Simulation summary

crystal & symmetry & system & method & ionisation energy [eV] \\
\hline
Ba1 Mg2 O8 P2 (10-11) & P-3 & 8.0 Å film & GGA-PBEsol & 6.25 \\